Simulation summary

## In-Zn-O in the amorphous phase (In:Zn at. ratio 5:1), In atom (bonded to 6 O; 3.86 Å from the defect) at an O vacancy holding two H (charge +2; as one H on metal and a hydroxyl; the missing O was bonded to 3 In; nearest metals In at 2.0 Å, In at 2.3 Å, In at 2.7 Å, Zn at 2.8 Å and In at 3.5 Å)
HSE06 on r²SCAN geometries results
remark: such values missed their lab check, which had only other elements; a learned potential made the glass; the sign means little, as η is near 1
QCC C_Q for In-115: 180 MHz

## In-Ga-O in the amorphous phase (In:Ga at. ratio 2:1), In atom (bonded to 5 O; to 6 O without the defect; 2.36 Å from the defect) at interstitial H (charge -1; as a hydroxyl; nearest metals In at 2.4 Å, Ga at 2.4 Å, In at 2.6 Å, In at 2.6 Å and In at 3.1 Å)
r²SCAN results
remark: such values missed their lab check, which had only other elements; a learned potential made the glass; metals trap two of the electrons, and in HSE06 such forms are almost never as stable as charge +1; includes a lasting rearrangement of the glass; the sign means little, as η is near 1
QCC C_Q for In-115: 152 MHz
EFG asymmetry parameter η: 0.93

## amorphous mixed oxide of indium, gallium and zinc in the atomic proportions 3:2:1, In atom (bonded to 5 O; 3.41 Å from the defect) at interstitial H (charge -1; as a hydroxyl; nearest metals Ga at 2.3 Å, Ga at 2.6 Å, Zn at 2.6 Å, Ga at 2.7 Å and In at 2.9 Å)
HSE06 on r²SCAN geometries results
remark: such values missed their lab check, which had only other elements; a learned potential made the glass; it may ionize in a larger cell; metals trap two of the electrons, and in HSE06 such forms are almost never as stable as charge +1
QCC C_Q for In-115: 217 MHz

## In-Zn-O in the amorphous phase (In:Zn at. ratio 2:1), In atom (bonded to 5 O at 2.10 to 2.19 Å), defect-free, melt-quenched sample 3
HSE06 on r²SCAN geometries results
remark: such values missed their lab check, which had only other elements; a learned potential made the glass
QCC C_Q for In-115: -211 MHz

## amorphous In-Ga oxide (In:Ga = 1:2), In atom (bonded to 6 O; 3.27 Å from the defect) at interstitial H (charge +1; as a hydroxyl; nearest metals Ga at 2.4 Å, Ga at 2.5 Å, In at 2.6 Å, Ga at 2.9 Å and In at 3.3 Å)
r²SCAN results
remark: such values missed their lab check, which had only other elements; a learned potential made the glass; includes a lasting rearrangement of the glass
QCC C_Q for In-115: 195 MHz
EFG asymmetry parameter η: 0.27